Computed values

At the hybrid DFT (HSE06) level, NH4InBr4 (I4_1/a) shows a calculated energy band gap of 4.01 eV.

According to r²SCAN+U, thulium manganite (Pnma) has a volume per atom of 11.0 Å^3/atom.

At the DFT (r2SCAN) level, Mg2Ni6B (Fm-3m) shows an interband imaginary permittivity ε″ at 3 eV of 8.4 and an interband imaginary permittivity ε″ at 5 eV of 7.7.

At the DFT (r2SCAN) level, Ti3TaSn2C2 (P3m1) shows a ρλ figure of merit along the worst transport axis of 33.8 ×10⁻¹⁶ Ω m².

At the DFT (r2SCAN) level, ThCr2Si2-type BaRu2As2 (I4/mmm) shows a single-crystal elastic constant C11 of 171 GPa, a single-crystal elastic constant C12 of 72.4 GPa, a single-crystal elastic constant C13 of 58.1 GPa, a single-crystal elastic constant C33 of 91.1 GPa, a single-crystal elastic constant C44 of 31.3 GPa and a single-crystal elastic constant C66 of 82.6 GPa.

At the r²SCAN+rVV10 level, C19H13BrOS (P-1) shows a distance between the nearest carbon and hydrogen atoms of 1.08 Å, a distance between the nearest carbon and oxygen atoms of 1.36 Å, a smallest carbon–carbon separation d_min of 1.37 Å, a distance between the nearest carbon and sulfur atoms of 1.75 Å and a distance between the nearest carbon and bromine atoms of 1.90 Å.

At the DFT (r2SCAN) level, NbAsO4 (P21) shows an electron m* (∥ b) of 0.83 m_0, an electron mass 4° off the c-axis of 1.9 m_0 and a me* at 4° from the (100) plane normal of 11 m_0.

At the hybrid DFT (HSE06) level, AlGeF5 (Immm) shows a calculated energy band gap of 5.20 eV.

At the r²SCAN+rVV10 level, CaAgSeI (R-3m) shows an electric field gradient (EFG) Vzz at silver nuclei of -1.20 ×10²¹ V/m², an EFG asymmetry parameter η at the Ag site of 0.00, an electric field gradient (EFG) Vzz at calcium nuclei of 0.26 ×10²¹ V/m², an EFG asymmetry parameter η at the Ca site of 0.00, an absolute value of the nuclear quadrupole coupling constant of calcium of 0.254 MHz and a highest-frequency Ca NQR line of 0.055 MHz.

According to r²SCAN+rVV10, Pb2CdO2ICl (Cm) has a calculated spin-orbit-corrected direct band-gap energy of 2.34 eV.

According to r²SCAN+U, Li2Ni3AsO8 (R-3) has an electron effective mass in the ab plane of 5.6 m_0 and an electron m* (∥ c) of 4.2 m_0.

At the DFT (r2SCAN) level, FrAsBrF3 (C2/m) shows an electric field gradient (EFG) Vzz at francium nuclei of -8.78 ×10²¹ V/m², an EFG asymmetry parameter η at the Fr site of 0.96, an electric field gradient (EFG) Vzz at arsenic nuclei of -25.0 ×10²¹ V/m², an EFG asymmetry parameter η at the As site of 0.05, an absolute value of the nuclear quadrupole coupling constant of arsenic of 188 MHz and a highest-frequency As NQR line of 94.1 MHz.